Calculated properties

Pd4Ni4SnGe3 (Fmm2) | r2SCAN | mean distance from Ge to its 9 nearest neighbours 2.522 Å
(1 1 0)-oriented Pd2ZnIn surface (Fm-3m), 8.9 Å slab | HSE06 (remark: doubtful: it includes the strain energy of another functional's geometry) | surface energy 1.05 J/m2